GaRuSr₂ in R3m was studied in HSE06, where its density of states within about 0.4 eV of the Fermi level equals 0.582 states/eV per atom, its shear modulus (Hill average) equals 9.42 GPa, its Young's modulus (Hill average) equals 25.25 GPa, its elastic constant C11 equals 72.96 GPa, its elastic constant C12 equals 39.53 GPa and its elastic constant C13 equals 7.92 GPa.
A neutral V_In center (next to 4 In and 1 Te) in Bi₂In₅Te in Fmm2 (cell size N_atoms = 32) was studied in r²SCAN, where its density of states within about 0.4 eV of the Fermi level equals 0.401 states/eV per atom.
Within PBEsol, a neutral V_Ag center in AgBa₆N in R3̄ (cell size N_atoms = 32) is found to have a density of states within about 0.4 eV of the Fermi level of 1.238 states/eV per atom.
Within vdW-DF-cx, a Pd_Rh center in Rh₃Nb in Pm3̄m (with 8.33% palladium) is found to have a density of states within about 0.4 eV of the Fermi level of 0.657 states/eV per atom.
Within LAK, Pd₅YMgP₂ in P4/mmm is found to have a density of states within about 0.4 eV of the Fermi level of 0.252 states/eV per atom.
Within HISS, a neutral V_Pd center (site 5 of 5) in AuPd₁₄Zr in P4/mmm (cell size N_atoms = 32) is found to have a density of states within about 0.4 eV of the Fermi level of 0.657 states/eV per atom.
Within r²SCAN, a Sn_As center in Co₄HfAs₂ in P4₂/mnm (1-in-8 replacement) is found to have a density of states within about 0.4 eV of the Fermi level of 0.605 states/eV per atom, a spin polarisation near the Fermi level of -43.61 %, a net spin moment of the cell of 23.21 μB and a largest spin moment on one atom of 1.602 μB.
CoNi3Ge2Si2 in Amm2 was studied in PBEsol, where its density of states within about 0.4 eV of the Fermi level equals 0.270 states/eV per atom.
Within HSE06, a Nb_Zr center in ZnMoZrHf in P4mm (1-in-8 replacement) is found to have a density of states within about 0.4 eV of the Fermi level of 0.685 states/eV per atom.
ordered Hf₁.₅Zr₀.₅N in C2/m was studied in HSE06, where its density of states within about 0.4 eV of the Fermi level equals 0.505 states/eV per atom.
A neutral V_Pd center in NiPdCoFe in P4mm (cell size N_atoms = 32) was studied in vdW-DF2, where its density of states within about 0.4 eV of the Fermi level equals 1.161 states/eV per atom, its spin polarisation near the Fermi level equals -66.29 %, its net spin moment of the cell equals 42.61 μB and its largest spin moment on one atom equals 2.668 μB.
A Sn_Sb center in PdCa₆Sb₂ in P6̄2m (with 16.7% tin) was studied in PBEsol, where its density of states within about 0.4 eV of the Fermi level equals 0.629 states/eV per atom.
Within PBEsol, a neutral V_Cu center in Cu₂MgBa₂ in P4/mbm (cell size N_atoms = 40) (remark: doubtful: the cells may differ in a second way, such as a distortion that only some of them made, so their differences needn't come from the stated change) is found to have a density of states within about 0.4 eV of the Fermi level of 0.710 states/eV per atom.
GaAl₂ZnTi₂ in P2/m was studied in HSE06, where its density of states within about 0.4 eV of the Fermi level equals 0.323 states/eV per atom and its energy of mixing from Ti2ZnAl3 and Ti2ZnGa3 in the Cmmm structure equals -7.563 meV/atom.
CuPt₂ in Pnma was studied in HISS+SOC, where its density of states within about 0.4 eV of the Fermi level equals 0.534 states/eV per atom.
Zr₈CN₇ in P4/mmm was studied in r²SCAN, where its density of states within about 0.4 eV of the Fermi level equals 0.295 states/eV per atom.